{"compound": "Li3PaU2S6", "space_group": "#12", "method": "r2SCAN meta-GGA", "E_f [eV per atom]": -1.73}
{"compound": "C10H20ClNO3", "space_group": "Cc", "method": "r2SCAN+rVV10", "E_f [eV per atom]": -0.36}
{"compound": "Li2ZnRhF8", "space_group": "#65", "method": "r2SCAN meta-GGA", "effective density of states in the valence band at 300 K [cm^-3]": 3.5e+20, "energy separation to the next valence band of the same spin [eV]": 0.01, "depth of the opposite-spin valence-band top below the VBM [eV]": 0.16}
{"compound": "Sr2MnRh3As4", "space_group": "#115", "method": "r2SCAN meta-GGA", "single-crystal elastic constant C11 [GPa]": 152, "single-crystal elastic constant C12 [GPa]": 62.0, "single-crystal elastic constant C13 [GPa]": 83.7, "single-crystal elastic constant C33 [GPa]": 142, "single-crystal elastic constant C44 [GPa]": 49.3, "single-crystal elastic constant C66 [GPa]": 25.8}
{"compound": "AgGaTeSe", "space_group": "#24", "method": "r2SCAN+rVV10", "bulk modulus B [GPa]": 52}
{"compound": "ScGe3", "space_group": "#221", "method": "r2SCAN meta-GGA", "optical dielectric constant (real part, 633 nm)": -26, "imaginary permittivity ε″ at 633 nm": 32}
{"compound": "La2Co2Zn", "space_group": "#15", "method": "r2SCAN meta-GGA", "maximum spin moment within an atomic sphere [μB]": 1.01, "energy by which the best altermagnetic configuration is favored over the best non-altermagnetic one [meV per magnetic atom]": -17}
{"compound": "Ag4SiS4", "space_group": "C2", "method": "r2SCAN meta-GGA", "average atomic basin volume of silver from Bader analysis [Å³]": 19.5, "average atomic basin volume of silicon from Bader analysis [Å³]": 5.8, "average atomic basin volume of sulfur from Bader analysis [Å³]": 25.4}